First-principles data

Within WC, an isolated sheet of WSSe (uniaxial Δa/a0 = +2%, with a the shortest lattice vector) (remark: doubtful) is found to have a mh* (harmonic average over directions) of 0.403 m_e.
Within DFT (PBE), 8H-ZnS (-3% (0001) biaxial strain) is found to have a mh* (harmonic average over directions) of 0.429 m_e, an energy difference ΔE with respect to the unstrained lattice of 18.57 meV atom⁻¹ and an average in-plane stress (σxx + σyy)/2 (tensile > 0) of -4.809 GPa. As measured, unstrained ZnS (phase not stated) has a hole mass of 0.59 m_e.
InAlSb2 (space group #115) ([001]–[110] shear strain: +4.5%) was studied in DFT (PBE), where its mh* (harmonic average over directions) equals 0.115 m_e, its energy difference ΔE with respect to the unstrained lattice equals 6.418 meV atom⁻¹ and its τ_shear equals 1.369 GPa.
Within AM05, chalcopyrite CdSiAs2 is found to have a mh* (harmonic average over directions) of 0.106 m_e.
Within DFT (PBE), high quartz (SiO2) (remark: doubtful) is found to have a mh* (harmonic average over directions) of 2.983 m_e.
Within DFT (LDA), Cs2CuBiF6 (space group #225) is found to have a mh* (harmonic average over directions) of 0.995 m_e.
Within DFT (r2SCAN), Zn4SnSiO8 (space group I-4) (remark: doubtful) is found to have a mh* (harmonic average over directions) of 3.196 m_e.
Within DFT (PBEsol), Na2NbBiO6 (space group R3) (remark: doubtful) is found to have a mh* (harmonic average over directions) of 3.086 m_e.
Ca3VO4 (space group Pm-3m) was studied in DFT (PBEsol), where its mh* (harmonic average over directions) equals 3.334 m_e, its G_Hill equals 88.48 GPa, its VRH-averaged elastic modulus E equals 216.5 GPa, its largest single-site spin moment (m_max) equals 2.174 Bohr magnetons, its Poisson's ratio (Hill) equals 0.223 and its longitudinal wave speed cL in a polycrystal equals 7.941 km/s.
Within r²SCAN+rVV10, KNa2SbCl6 (space group P4/m) is found to have a mh* (harmonic average over directions) of 0.480 m_e.
Within LAK, GeSi9 (space group #8) (-1% uniaxial deformation along [010]) is found to have a mh* (harmonic average over directions) of 0.227 m_e.
WMoSTe3 (space group #156) (-2% uniaxial deformation along [11-20]) was studied in DFT (LDA) (remark: doubtful), where its mh* (harmonic average over directions) equals 1.295 m_e.